rhombohedral YOF [R-3m], Mo on Y's site by DFT-HSE06 → distance from the Mo atom to its nearest neighbour, O (charge 0) 2.07 Å, displacement of the Mo atom from the lattice site (charge 0) 0.20 Å, distance from the Mo atom to its nearest neighbour, O (charge -2) 2.06 Å, displacement of the Mo atom from the lattice site (charge -2) 0.93 Å, distance from the Mo atom to its nearest neighbour, O (charge -3) 2.09 Å, displacement of the Mo atom from the lattice site (charge -3) 1.04 Å